Simulation summary

Formula	Symmetry	System	Method	Remark	Result
h-BN	P6_3/mmc	defect pair of a vacant boron site and a silicon substitutional on boron (Va_B–Si_B), at the measured lattice, charge -3, spin 1/2, about C1 symmetry, nucleus: N with 2 B at 1.38 to 1.39 Å, 2.56 Å from the atom with the most spin	DD-PBE0 on HSE06 geometries	-	isotropic ¹⁴N hfcc 7.68 MHz; dipolar hyperfine coupling T of ¹⁴N (A∥ = A_iso + 2T) 0.95 MHz; e²Qq/h (¹⁴N) -2.29 MHz; spin-up minus spin-down electron count in the atom's Voronoi cell 0.021 electrons
zinc-blende GaP	F-43m	Te on P's site next to interstitial H, charge +1, spin 1/2, about Cs symmetry, nucleus: H with 1 P at 1.50 Å, part of the defect, 4.13 Å from the atom with the most spin	HSE06	this charge is never the stable one	¹H HFC Axx (principal value of smallest magnitude) 401 MHz; median-magnitude eigenvalue of A(¹H) 401 MHz; ¹H A-tensor principal component of greatest magnitude 403 MHz
amorphous In-Ga-Zn oxide (In:Ga:Zn = 1:1:2)	-	O atom (neighbours Zn at 1.92 Å (which has 4 O), In at 2.16 Å (5 O), Zn at 2.29 Å (5 O), In at 2.30 Å (6 O); 3.09 Å from the defect) at an O vacancy holding one H (charge +1; as H on metal; the missing O was bonded to 1 In, 1 Ga and 2 Zn; nearest metals Ga at 1.8 Å, Zn at 2.2 Å, In at 2.5 Å, Zn at 2.9 Å and Ga at 3.2 Å)	LAK on r2SCAN geometries	such values missed their lab check; a learned potential made the glass	C_Q(¹⁷O) -2.37 MHz; EFG tensor asymmetry 0.52
otherwise H-passivated Si(001)-2×1 surface with rebonded SB steps	-	reaction Cl* + H* → HCl(g) (recombinative desorption) at two neighbouring rebonded atoms at a step's foot (Si-Cl and Si-H), periodic surface cell, 4.73 nm²	RPBE//r2SCAN+rVV10	not checked against measurements	ΔE to the non-interacting products (reaction energy) 2.77 eV
α-GaN	-	defect pair of a vacant gallium site and a calcium substitutional on gallium (Va_Ga–Ca_Ga), total magnetic moment 0 μB for q = 0 and 1 μB for q = -1	HISS	a lower electronic state was found; such barriers missed their lab check, and real ones can be far lower	Marcus activation energy for electron capture by the defect in charge state 0 0.18 eV; Eb (Marcus), hole capture, q = -1 0.20 eV
gaseous NiF(iPr-amd)⁻	-	doublet, anion of: (N,N'-diisopropylacetamidinato)fluoronickel	ωB97X-D3(BJ)	-	Ni–F separation 1.863 Å; minimum center–ligand bond length r(Ni–N) 2.079 Å; center-to-ligand d_max(Ni–N) 2.098 Å; smallest angle between Ni–F and Ni–N bonds at the same Ni atom 146 degrees; maximum F–Ni–N valence angle 150 degrees; angle between two Ni–N bonds 64 degrees
reaction Si2H6* → SiH3SiH2* + H* on Si-terminated MnP-type RhSi(011) (axes b < a < c) precovered with 4.4 PF3 per nm²	-	cell cross-section 1.58 nm^2	rev-vdW-DF2	this method missed its lab check on clean surfaces' barriers; any barrier to entering the layer is left out	apparent activation energy relative to the gas-phase reactant -0.21 eV
a-GaZnO (Ga:Zn = 5:1)	-	H atom (neighbours Zn at 1.62 Å (which has 3 O), Ga at 1.76 Å (4 O); nearest O at 2.25 and 2.48 Å) at interstitial H (charge -1; as H on metal; nearest metals Zn at 1.6 Å, Ga at 1.8 Å, Ga at 2.7 Å, Ga at 2.8 Å and Ga at 2.8 Å)	r2SCAN	such values missed their lab check, which had only other elements; a learned potential made the glass; usually not the lowest form at this charge	electric quadrupole coupling constant C_Q of the ²H nucleus 0.075 MHz; EFG tensor asymmetry 0.21
reaction Rh(acac)(cod)* → Rh(acac)* + cod* on Rh(111) precovered with 11.4 Al per nm²	-	1.57 nm² cell, acac: acetylacetonate, cod: 1,5-cyclooctadiene	optB88-vdW//rev-vdW-DF2	the same calculation in rev-vdW-DF2 missed its lab check on clean surfaces' barriers; a bond is so stretched that an adsorbate may be little more than its pieces; the layer has a lower arrangement that the search missed; the barrier may be far too high, as the path may not begin at the reactant's lowest pose; the saddle has no imaginary mode on a rigid slab; the surface itself rearranges; the search may have missed a lower arrangement of the layer	activation energy from the adsorbed reactant 1.18 eV
O vacancy near the interface of SiO2 on both polar faces of 4H-SiC	-	5.2 Å into the amorphous SiO2 from interface 1, the Si face, (0001), of 4H-SiC against SiO2, total charge 0, reaction: Si-Si + a free H atom → Si• + H-Si, or a bridge of H	r2SCAN+rVV10 + transition-state theory with a kT/h prefactor	one path at one site in one model; more than one step, with one saddle converged; not checked against measurements	log10 of the reverse-reaction rate per second with zero-point vibrational energy correction, 125 °C -9.1; log10 of the reverse-reaction rate per second with zero-point vibrational energy correction, 400 °C 0.1
α-AlF3(01-12) with a single AlF3 ad-unit	-	reaction Al(OH)2* + F* → AlF(OH)2(g) at the added Al atom (originally bonded to 5 F), 1.92 nm^2 surface supercell	RPBE//r2SCAN+rVV10	not checked against measurements	desorption energy of the volatile etch product 2.42 eV
rutile GeO2	-	iron substitutional on germanium (Fe_Ge), charge 0, spin 1, about D2h symmetry, nucleus: O with 1 Fe at 1.88 Å and 2 Ge at 1.89 Å, 1.88 Å from the atom with the most spin, mean of 2 alike	r2SCAN on HSE06 geometries	in a test radical the isotropic part was over 25% off the all-electron value	¹⁷O isotropic hyperfine coupling constant -1.70 MHz; A_dip(¹⁷O) (A∥ = A_iso + 2A_dip) -3.58 MHz